Computed values

At the PBEsol level, the band of the antisymmetric Si-Cl stretch of Cl bonded to Si (one mode per cell) at the reacting site after the step SiH2Cl2(g) → SiHCl2* + H* (at neighbouring atoms of two dimers in one row (bare Ge and bare Ge)) on clean Si(001)-(2×1) surface (2.4 nm² cell) (remark: the product may have lower forms) shows a mean length of the stretching bonds of 2.055 Å.
At the rev-vdW-DF2 level, the band of the O-H stretch of hydrogen-bonded OH bonded to Mo (one mode per cell) at the reacting site after the step O-MoCl4* + H2O → O-MoCl3(OH)* + HCl (earlier: MoCl5 binds at O-H and loses Cl as HCl) on hydroxylated (101) face of α-cristobalite SiO₂ with 4.9 OH nm⁻² present as single silanols (1.6 nm² cell) (remark: the product may have lower forms) shows a mean length of the stretching bonds of 1.013 Å.